Computed values

Task: estimate the B3LYP-D4/C-PCM with 12 explicit outer waters result for [Ga(CH3O3S)(H2O)5]²⁺ dissolved in water (octahedral, singlet, ligand bound by 1 sulfuryl O; ligand, in any protonation state: methanesulfonate).
Answer: mean bond length from Ga to the ligand's sulfuryl O 2.002 Å, mean bond length from Ga to water 1.992 Å, number of hydrogen bonds donated to the outer waters 9 and number of hydrogen bonds accepted from the outer waters 1